DFT results

film of TiGe₂(010) on SrO(100)
functional: r²SCAN+rVV10 with HSE06 band edges
remark: this method failed a lab check: a barrier's change between two metals on one substrate
n-type SBH: 2.57 eV
p-type SBH: 2.21 eV

ordered ZnTe₀.₂₅S₀.₇₅ (I4̄2m, tetragonal)
functional: DFT (r2SCAN)
misfit strain ε on the GaAs(001) substrate (optimal simple match with symmetry preserved): 1.6 %